Within r2SCAN, podlesnoite (BaCa$_2$C$_2$O$_6$F$_2$) (T = 300 K) is found to have a phonon frequency below which 50% of the heat is carried for a grain size of 100 nm of 64 1/cm and a phonon frequency below which 90% of the heat is carried for a grain size of 100 nm of 263 1/cm.